Calculated properties

| compound | space group | method | result |
|---|---|---|---|
| LiVTe2 | C2/m, #12 | DFT (r2SCAN) | principal component of the electric field gradient at the lithium site -0.03 ×10²¹ V/m²; principal component of the electric field gradient at the vanadium site -5.22 ×10²¹ V/m²; asymmetry parameter η of the V EFG tensor 0.76; absolute value of the nuclear quadrupole coupling constant of vanadium 6.56 MHz; maximum vanadium nuclear quadrupole resonance (NQR) frequency 1.32 MHz; principal component of the electric field gradient at the tellurium site 10.2 ×10²¹ V/m² |
| ordered ScSe0.75S0.25 | Cmmm, #65 | DFT (r2SCAN) | N(EF) 0.50 per eV per atom |